When germanium-doped Hf0.5Zr0.5O2, monoclinic P21/c polymorph, 18.8% cation-site doping (no applied stress, one SQS realization with cell contents Hf13Zr13Ge6O64) is calculated with r²SCAN+rVV10 (remark: the monoclinic phase is strongly distorted), the CN_eff(O) is 2.9 and the mean bond length around O is 2.049 Å.
We ran PBEsol Born charges on the cell's unreacted O-H bonds (3, held in place) around the step O-SiHCl2* + H2O → O-SiHCl(OH)* + HCl (earlier: SiHCl3 binds at O-H and loses Cl as HCl) on amorphous SiO2 slab bearing 4.1 OH per square nanometer of surface (computational cell 1.5 nm² in area) (remark: not checked against measurements; one small patch, and a learned potential made the glass; rough, from few k-points) and found that its sum of the infrared intensities of their stretching vibrations before the step, for light polarized along the surface normal is 58 km/mol.
When a Zn atom (bonded to 4 O; 3.71 Å from the defect) at an O vacancy holding one H (charge -1; as H on metal; the missing O was bonded to 1 In, 1 Ga and 2 Zn; nearest metals Zn at 2.0 Å, Ga at 2.0 Å, In at 2.1 Å, Zn at 2.3 Å and Zn at 3.4 Å) in amorphous In-Ga-Zn oxide (In:Ga:Zn = 1:1:2) is calculated with r2SCAN (remark: not checked against measurements; a learned potential made the glass; it may ionize in a larger cell; metals trap two of the electrons, and in HSE06 such forms are almost never as stable as charge +1; without the cell's charged background, about 0.2 eV higher per unit of positive charge; with the core hole its sign may differ), the initial-state Zn 1s core-level shift (CLS) from the mean Zn binding energy in the defect-free film is 0.27 eV and the Zn 1s binding energy shift without final-state effects, relative to the same atom in the absence of the defect is 0.15 eV.
We ran a collision-limit estimate on ωB97M(2)//PBE0-D3(BJ) on the gas-phase reaction In(hfac) → In + hfac (hfac: hexafluoroacetylacetonato) (remark: not checked against measurements; spin-orbit coupling is treated only roughly) and found that its upper-limit estimate of log10(k∞ / s⁻¹) at T = 200 °C is -28.6, its upper-limit estimate of log10(k∞ / s⁻¹) at T = 300 °C is -20.6 and its upper-limit estimate of log10(k∞ / s⁻¹) at T = 400 °C is -14.9.